With r²SCAN+rVV10, we obtain for the etch step (*N)Si(OH)3 + H2O(g) → *NH + Si(OH)4(g) (H2O breaking the last Si-N back bond; once the site has reacted with 2 H2O) on β-Si3N4(0001) with OH and NH coverages of 6.0 and 6.0 nm⁻² (1.50 nm² slab model) (remark: the reference surface relaxed to a lower form; the surface is metastable, as it has a lower form) a Si-O distance at the transition state (a bond that the reaction forms) of 1.83 Å, a N-H distance at the transition state (a bond that the reaction forms) of 1.23 Å, a O-H distance at the transition state (a bond that the reaction breaks) of 1.31 Å, a Si-N distance at the transition state (a bond that the reaction breaks) of 1.96 Å and a lower bound on the transition state's imaginary frequency of 867 cm-1.
Calculations on the reaction O-SiMe2(OMe)* + O3 → O-SiMe(OMe)(OOOMe)* (oxidant's insertion; following O-H* + SiMe2(OMe)2 → O-SiMe2(OMe)* + MeOH; the grafted Si is bonded to one O of the surface) on α-cristobalite SiO2(101) with 4.9 single silanols per nm² (1.63 nm² cell) with r²SCAN+rVV10 yield a Si-O distance at the transition state (a bond that the reaction forms) of 1.95 Å, a C-O distance at the transition state (a bond that the reaction forms) of 3.04 Å, a Si-C distance at the transition state (a bond that the reaction breaks) of 2.07 Å and a lower bound on the transition state's imaginary frequency of 217 cm-1.